Formula & Case & Method & Remark & Shortest bond length Si-Ni [Å] & Longest bond length Si-Ni [Å] & Bond length Si-Si [Å] & Bond length Si-O (to the adsorbate) [Å] \\
\hline
clean (010) face of orthorhombic NiSi (Pnma, shortest axis b) & surface Si atom (bonded to 4 Ni and Si, and to O of the adsorbate; 0.2 Å above the adsorbate-free surface's top heavy atom; one of 2 alike) beside reacted H2O2 (split into 2 × OH (on Si)), coverage 0.89 per nm² & r²SCAN+rVV10 & the thin slab distorts; the surface is metastable, as it has a lower form; other products may be lower & 2.27 & 2.46 & 2.51 & 1.64 \\